First-principles data

LAK on r2SCAN geometries run on amorphous InGaZnO4 of low density (4.75 g/cm³), O atom (bonded to 1 In, 1 Ga and 2 Zn; 2.67 Å from the defect) at an O vacancy (charge +2; the missing O was bonded to 2 In, 1 Ga and 1 Zn; nearest metals Ga at 2.1 Å, In at 2.2 Å, In at 2.7 Å, Zn at 2.9 Å and Ga at 3.1 Å) (remark: such values missed their lab check; a learned potential made the glass; includes a lasting rearrangement of the glass) finished: nuclear quadrupole coupling constant C_Q of ¹⁷O = 1.72 MHz